Computed values

Compound  Symmetry  Functional  Volume per atom [A^3/atom]
BaVNiP2  No. 119  SevenNet-0 (machine-learned potential)  19.3